SiF2N(CH3)2 adsorbed on Si/Ti-terminated C54-TiSi2(131) (axes a < b < c); rev-vdW-DF2; d(N_ads–Ti_surf), shortest 2.23 Å; shortest Si_ads–Si_surf distance 2.47 Å; d(Si_ads–Ti_surf), shortest 2.86 Å; d(F_ads–Ti_surf), shortest 2.10 Å; longest C-N bond length in the adsorbate 1.49 Å; N–Si bond length in the adsorbate 1.85 Å
HNMe2 adsorbed on bare anatase TiO2(001), coverage 0.78 × 10¹⁴ cm⁻², molecular state; r²SCAN+rVV10 (remark: the real surface's reconstruction is left out; the surface is metastable, as it has a lower form; a bond of the surface opens); length of the shortest adsorbate-to-surface N-Ti bond 2.12 Å; length of the shortest N-H···O H-bond, measured from the adsorbate H atom to the acceptor 1.57 Å; largest Δr(N–H) upon adsorption 0.044 Å; largest Δr(C–N) upon adsorption 0.024 Å; largest Δr(C–H) upon adsorption -0.010 Å